Computed values

Compound & Symmetry & Theory & Result \\
\hline
Ag1 Cl6 In1 Rb2 & R-3, No. 148 & r2SCAN+rVV10 & mean Bader basin volume (Rb) 28.6 Å³; mean Bader basin volume (Ag) 18.2 Å³; mean Bader basin volume (In) 13.5 Å³; mean Bader basin volume (Cl) 30.7 Å³ \\
Mg2ZnGa8 & P4/mmm & r²SCAN & mean Bader basin volume (Mg) 6.2 Å³; mean Bader basin volume (Zn) 15.8 Å³; mean Bader basin volume (Ga) 21.1 Å³ \\
Ca1 Cu2 Ge2 Sr1 & P-3m1, No. 164 & r²SCAN & mean Bader basin volume (Sr) 19.8 Å³; mean Bader basin volume (Ca) 14.2 Å³; mean Bader basin volume (Cu) 20.2 Å³; mean Bader basin volume (Ge) 28.6 Å³ \\
Ba2LuOsO6 & Fm-3m & r²SCAN & mean Bader basin volume (Ba) 22.1 Å³; mean Bader basin volume (Lu) 11.2 Å³; mean Bader basin volume (Os) 10.5 Å³; mean Bader basin volume (O) 12.8 Å³ \\
B1 HfN & - & r²SCAN & mean Bader basin volume (Hf) 11.1 Å³; mean Bader basin volume (N) 12.1 Å³ \\
S2 Se4 Ta2 Ti1 & P3m1, No. 156 & r2SCAN+rVV10 & mean Bader basin volume (Ti) 9.3 Å³; mean Bader basin volume (Ta) 13.8 Å³; mean Bader basin volume (Se) 26.8 Å³; mean Bader basin volume (S) 27.0 Å³ \\
Ca8 Mg1 Pd2 & C2/m, No. 12 & r²SCAN & mean Bader basin volume (Ca) 21.0 Å³; mean Bader basin volume (Mg) 72.1 Å³; mean Bader basin volume (Pd) 60.5 Å³ \\
Fe1 O6 Sb1 Sr2 & P-1, No. 2 & r2SCAN+U & mean Bader basin volume (Sr) 15.7 Å³; mean Bader basin volume (Fe) 7.4 Å³; mean Bader basin volume (Sb) 8.6 Å³; mean Bader basin volume (O) 12.9 Å³ \\